Computed values

Formula, Space group, System, Theory, Remark, Result
SiSn, F-43m, +0.75% biaxial strain in the (111) plane, GW (G0W0@r2SCAN), -, calculated band gap 0.92 eV
B2PAs, "P3m1, no. 156", -, SCAN, -, volume 12.6 Å³/atom
Zr2FePd, "P4/mmm, no. 123", parallel magnetic moments, WC, -, density of states within about 0.4 eV of the Fermi level 0.880 states/eV per atom; spin polarisation near the Fermi level 11.10 %; largest spin moment on one atom 1.294 μB
NbRuCoGa, F-43m, on the lattice of NbRuCoAl, hybrid DFT (HSE06), -, calculated band gap 0.00 eV
InAg2SnBi, "C2/m, no. 12", -, DFT (r2SCAN), -, formation energy 0.08 eV/atom
Mg2CdSn3O6, "Cm, no. 8", +4.5% shear deformation between [100] and [010], rev-vdW-DF2, -, calculated band gap 1.39 eV
HfZr3S4Se4, "P3m1, no. 156", -, HSE06+D3(BJ), doubtful: it includes the strain energy of another functional's geometry, formation energy -1.69 eV/atom
cubic cesium hafnium bromide, -, -, DFT (r2SCAN), without LO-TO splitting, highest zone-center phonon 200 cm-1